{"compound": "Nb2VN3", "space_group": "Pmn21", "system": "neutral N vacancy (next to 4 Nb and 2 V), 24-atom cell, from the pure elements", "method": "SevenNet-0+D3(BJ) (machine-learned potential)", "defect formation enthalpy ΔH_f [eV]": 2.9}
{"compound": "bct C", "space_group": "I4/mmm", "system": "(101) surface, 8.6 Å film, hydrogen-capped", "method": "SCC-DFTB+LJ (tight binding)", "calculated smallest valence-to-conduction band gap at the same k-point [eV]": 7.264, "observed": "bulk C (diamond, Fd-3m): smallest direct gap 7.3 eV (Γ25'v to Γ15c)"}